First-principles data

Crystal & Symmetry & System & Functional & Remark & Result \\
\hline
p(2×2) asymmetric-dimer reconstruction of clean Ge(100) & - & surface Ge atom (bonded to 3 Ge, and to N of the adsorbate; 0.6 Å below the adsorbate-free surface's top heavy atom; one of 2 alike) beside intact adsorbed HfCp(NMe2)3, at a coverage of 0.78/nm² & r2SCAN on r2SCAN+rVV10 geometries & partly dissociated, with a bond stretched by over 18% & ground-state Bader charge of Ge 0.34 e; atoms-in-molecules (AIM) charge on Ge with the core vacancy present and its charge counted 0.12 e \\
first transition state (TS1) along the pathway by which H₃PO₄ breaks the In–N bond of InCl₂(H₂O)-NHIn(OH)₂(H₂O) (a cluster representing InN) in water & - & 3 further explicit waters, etchant at 1 mol/L, a path on which the metal first binds the new group; at this point: In-O forms & B3LYP-D4/C-PCM & - & r(In–N_leaving) 2.160 angstrom; magnitude of the imaginary frequency ν‡ 65 cm-1; indium–oxygen separation along the forming bond 3.324 angstrom; angle between the forming bond and the leaving-group bond 71 deg \\
gaseous MnCp(CO)(N2)⁺ & - & sextet, cation of: carbonyl(cyclopentadienyl)(dinitrogen)manganese & ωB97X-D3(BJ) & a ground state's spin is unsure & zero-point vibrational energy 2.676 eV \\
corundum (Al₂O₃) & - & substitutional C impurity at the Al site (C_Al), spin state with total moment 0 μB for defect charge +1 and 1 μB for defect charge 0 & HISS + one-dimensional multiphonon theory with HSE06 coupling & such values missed their lab check badly, and real capture can be far faster & hole trapping cross-section at 300 K, direct multiphonon mechanism, trap charge 0 before capture 2.6e-22 cm² \\
α-cristobalite SiO₂(101) surface with 2.4 OSi(CH3)3 and 2.4 OH groups per nm² & - & C atom (in a molecule with no bond to the surface; bonded to 3 H and C) of intact adsorbed BuPO3H2, at a coverage of 0.61/nm² & HSE06 ΔSCF on r2SCAN+rVV10 geometries & not checked against measurements; one of several forms of this termination & core-level C 1s binding-energy shift (relative to C bonded to 3 H and C in gaseous BuPO3H2) -0.54 eV \\
reaction Al(Me-amd)* → Al* + Me-amd* on Al/Cu-terminated θ-CuAl2(101) & - & Me-amd: N,N'-dimethylacetamidinate & optB88-vdW//rev-vdW-DF2 & the same calculation in rev-vdW-DF2 missed its lab check & reaction barrier measured from the adsorbed reactant 0.55 eV \\
Hf(CH3O)(MeCp)(CH3) adsorbed on Si-terminated HfSi(210) (axes b < c < a) & - & - & rev-vdW-DF2 & - & net QTAIM charge on the adsorbate 0.04 e; ΔWF on adsorption, 2.14 nm² per adsorbate -0.60 eV; highest harmonic vibrational frequency of the adsorbate 3151 cm-1 \\
amorphous ternary oxide containing indium and zinc in a mole ratio of 2 to 1 & - & O atom (bonded to 3 In; to 3 In and 1 Zn without the defect; 1.52 Å from the defect) at interstitial H (charge +1; as a hydroxyl; nearest metals In at 2.6 Å, In at 2.7 Å, In at 2.7 Å, Zn at 2.8 Å and In at 2.9 Å) & HSE06 on r2SCAN geometries & such values missed their lab check; a learned potential made the glass; includes a lasting rearrangement of the glass & ¹⁷O C_Q 3.05 MHz \\
capacitor stack at 0 V (film: wurtzite Al₀.₈₆Sc₀.₁₄N (0001), both electrodes: N-terminated MoN (0001)) & - & film of 8 cation planes, ordered alloy, rarer cation arranged in zigzag chains, MoN in the NiAs structure strained in-plane to the film, abrupt interfaces and a single domain, plane 1 at the interface P points away from & r2SCAN+rVV10 & not checked against measurements; an electrode reconstructed & polar cation–anion off-centring along the film normal in cation layer 1 0.46 angstrom; polar cation–anion off-centring along the film normal in cation layer 2 0.57 angstrom; polar cation–anion off-centring along the film normal in cation layer 3 0.57 angstrom; polar cation–anion off-centring along the film normal in cation layer 4 0.57 angstrom; polar cation–anion off-centring along the film normal in cation layer 5 0.57 angstrom; polar cation–anion off-centring along the film normal in cation layer 6 0.57 angstrom \\
fragmentation of adsorbed Si₃H₈ into adsorbed SiH₃SiHSiH₃ and one hydrogen adatom on the Si-terminated (112) face of tetragonal WSi₂ with silicon predeposited at an areal density of 14.5 atoms/nm² & - & surface cell area 1.24 nm² & optB88-vdW//rev-vdW-DF2 & the same calculation in rev-vdW-DF2 missed its lab check on clean surfaces' barriers; the surface itself rearranges; the layer rearranges into a lower form than its reference; an adsorbed state may be short-lived; the search may have missed a lower arrangement of the layer & reaction barrier measured from the adsorbed reactant 0.40 eV \\
InGaZnO₄ (amorphous, surface OH: 6.9 nm⁻²) & - & band of the antisymmetric W-F stretch of F bonded to W (one mode per cell) at the reacting site before the step O-H* + O-WF5* → (O)2WF4* + HF (earlier: WF6 binds at O-H and loses F as HF), cell area 1.2 nm² & r2SCAN+rVV10 & not checked against measurements; one small patch, and a learned potential made the glass & out-of-plane IR intensity per cell 6.6 km/mol \\
zinc-blende ZnS & F-43m & vacancy of S next to a vacancy of Zn, charge -2 & r²SCAN & such values missed their lab check, which had only other elements & Zn 2p binding-energy shift from the defect-free crystal in the initial-state approximation (average of 3 atoms 2.5 Å from the defect center) -0.55 eV; S 2p binding-energy shift from the defect-free crystal in the initial-state approximation (average of 3 atoms 2.8 Å from the defect center) -1.61 eV; S 2p binding-energy shift from the defect-free crystal in the initial-state approximation (average of 6 atoms 3.8 Å from the defect center) -0.72 eV; Zn 2p binding-energy shift from the defect-free crystal in the initial-state approximation (average of 6 atoms 3.9 Å from the defect center) -0.91 eV \\